Calculated properties

| formula | symmetry | case | theory | result |
|---|---|---|---|---|
| orthorhombic CuIrTi | Cmcm, no. 63 | P = 2.5 GPa | PET-OMAD-S (machine-learned potential) | wavenumber of the lowest-lying optical phonon at the Brillouin zone centre (negative if imaginary) 37.90 1/cm |
| rhombohedral CoIr3Sb4Te4 | R3, no. 146 | biaxial ε_∥ = -2.4%, (0001) plane | SCAN+rVV10 | V/N 20.4 Å3/atom |